Computed values

Within DFT-r2SCAN, cubic Sc₂CoRh (Fm3̄m, #225) is found to have a density of 6.48 g/cm³, a cohesive energy of 5.24 eV/atom and a states at Fermi level of 0.269 per eV per atom.